| Crystal | Symmetry | Theory | Volume [Å³/atom] |
|---|---|---|---|
| Al2Ca6N | C2/m | DFT (PBEsol) | 26.6 |
| PbMg2GeAs4 | I-4 | MACE-MPA-0 (machine-learned potential) | 28.0 |
| GaAl2PAs2 | Immm | GFN1-xTB (tight binding) | 17.4 |
| Au2AgZn | P4/mmm | MACE-MPA-0 (machine-learned potential) | 17.1 |
| Co2NbTaSi2 | P-4m2 | r2SCAN meta-GGA | 14.6 |
| AgMo3 | Cmmm | vdW-DF-cx | 15.8 |
| PdTl2Br6 | Fm-3m | BLYP | 34.9 |
| SnZnAuCuSe4 | I-4 | PET-MAD-S 1.6 (machine-learned potential) | 24.5 |